neutral C atom interacting with a neutral Zr atom in vacuum, energy: CM frame, scattering: classical, potential: repulsive part, state: lowest found / scalar-relativistic LDA (remark: not checked against measurements) / diffusion cross section at 100 eV: 2.42 Å² / diffusion cross section at 300 eV: 1.44 Å² / diffusion cross section at 1000 eV: 0.665 Å² / diffusion cross section at 3000 eV: 0.289 Å²
gas-phase dissociative ionization e⁻ + Si(NMe2)2(OEt) → Si(NMe2)2⁺ + OEt + 2 e⁻ / r2SCAN-D4//ωB97X-D3(BJ) (remark: not checked against measurements; a structure keeps a stray imaginary mode) / 0 K thermochemical threshold energy: 10.16 eV
amorphous SiO2 with 4.1 OH per nm², reaction O-H* + Ru(EtCp)(dmpd) → O-Ru(EtCp)* + Hdmpd (Ru(EtCp)(dmpd) = (2,4-dimethylpentadienyl)(ethylcyclopentadienyl)ruthenium) at a full inhibitor layer of acetic acid (bound by AcOH + OH* → C2H3O2* + H2O; 3.4 per nm²), 1.45 nm² cell / rev-vdW-DF2//r2SCAN+rVV10 (remark: not checked against measurements; one patch of a glass that a learned potential made; the slab has a lower form) / reaction energy from the separated reactants to the adsorbed products: 0.88 eV / ΔE_r for non-interacting reactants going to non-interacting products: 1.56 eV
host O atom near the interface of a-Al₂O₃ on a-InGaZnO₄, 1.4 Å into the amorphous Al2O3 from interface 2, total charge +1, reaction: among the atoms of O-H, a step that breaks In-O, In-O, In-O, Zn-O, O-Al, O-H, Al-O and Al-O and forms In-O, In-O, In-O, O-Al, O-Al and O-H / HISS (remark: one path at one site in one model; a more direct path may be much lower; may include a change elsewhere in the stack; the products have a lower arrangement; not checked against measurements) / reverse reaction barrier: 1.19 eV
gaseous GaCl(NH3), name: amminechlorogallium / ωB97M-V//ωB97X-D3(BJ) / change in cation energy upon geometry optimization from the neutral structure: -0.70 eV
gas-phase dissociative electron attachment e⁻ + C6H6 → Ph⁻ + H, parent molecule: benzene / CCSD(T)//ωB97X-D3(BJ) (remark: not checked against measurements) / 0 K thermochemical threshold energy: 3.68 eV
the gas-phase dissociative ionization e⁻ + InMe2(nBu) → InMe(nBu) + CH3⁺ + 2 e⁻ / r2SCAN-D4//ωB97X-D3(BJ) (remark: not checked against measurements) / 0 K thermochemical threshold energy: 12.57 eV
bare W(110) surface, C atom (in C4F3; bonded to 2 C, and to 3 W of the surface) of reacted hexafluorobutadiene (split into 3 × F (on W) and C4F3 (on W)), adsorbed at a surface density of 0.88 × 10¹⁴ per cm² / r2SCAN ΔSCF on r2SCAN+rVV10 geometries (remark: its lab check passed, but had no case like this; other products may be lower) / carbon 1s electron binding energy below the Fermi level after calibration against a single experimental peak: 284.12 eV
OCHCHCO(ads) on Co(0001) / optB88-vdW//rev-vdW-DF2 (remark: the same calculation in rev-vdW-DF2 missed its lab check) / E_ads (negative if bound): -2.01 eV / ΔE_f (vs. H₂O(g), CH₄(g), H₂(g)): 3.83 eV
aluminum incorporated in place of zirconium in an orthorhombic Hf₀.₅Zr₀.₅O₂ thin-film stack contacted on both sides by TiN(111), distance 2.8 Å to the electrode's outermost atomic plane, interface 1, bonds to 6 O, 6.3×10¹³ cm⁻² / HSE (remark: one site in one model; the oxide holds a little charge at the Fermi level; run without spin; only its sign was checked against measurements) / change in electron barrier height, ΔΦ_B,n (positive = higher EWF): 0.11 eV
the gas-phase dissociative electron attachment e⁻ + Fe(C4H6)(CO)3 → Fe(CO)3⁻ + 1,3-C4H6, ligand: butadiene / ωB97M-V//ωB97X-D3(BJ) (remark: not checked against measurements; the double hybrid and the other functionals disagree; a ground state's spin is unsure) / 0 K thermochemical threshold energy: 0.97 eV
Al/Co-terminated CoAl(110) with one Co atom 0.2 Å below the surface replaced by Si / rev-vdW-DF2 / Si height above the topmost atoms of the clean surface: 0.01 Å / off-center displacement of Si: 0.21 Å / shortest d(Si–Co): 2.51 Å / shortest d(Si–Al): 2.59 Å / QTAIM charge of Si: -1.03 e / Δr_max (host atoms): 0.34 Å
β-Ga2O3 [C2/m], interstitial O next to interstitial O, charge -1, spin 1/2, about Ci symmetry, nucleus: Ga with 5 O at 1.84 to 1.98 Å, 1.97 Å from the atom with the most spin, mean of 2 alike / PBEsol on HSE06 geometries (remark: this charge is never the stable one; the sign means little, as η is near 1) / ⁶⁹Ga quadrupolar coupling constant C_Q: 21.8 MHz
the reaction Al(N(CH3)2)Cl* → AlCl* + N(CH3)2* on Al-terminated γ-TiAl(110) / rev-vdW-DF2 (remark: this method puts whole depositions too far uphill) / reaction energy for separately adsorbed reactants and products: 0.41 eV
a-GaZnO (Ga:Zn = 1:2), O atom (neighbours Ga at 1.87 Å (which has 3 O), Zn at 1.94 Å (5 O), Zn at 2.02 Å (4 O), Zn at 2.32 Å (4 O); 2.11 Å from the defect) at an O vacancy holding one H (charge 0; as H on metal; the missing O was bonded to 1 Ga and 2 Zn; nearest metals Zn at 1.4 Å, Zn at 2.0 Å, Ga at 2.6 Å, Ga at 3.2 Å and Zn at 3.5 Å) / HSE06 on r2SCAN geometries (remark: a learned potential made the glass; this form is never the stable one in HSE06) / s-projected atomic spin population (PAW sphere): 0.003 electrons / l = 1 projected spin population in the atom's PAW augmentation sphere: 0.064 electrons
the gas-phase ion-pair formation e⁻ + Se(NEtMe)(OH) → Se(NEtMe)⁺ + OH⁻ + e⁻ / PBE0-D3(BJ)//ωB97X-D3(BJ) (remark: not checked against measurements) / 0 K thermochemical threshold energy: 8.56 eV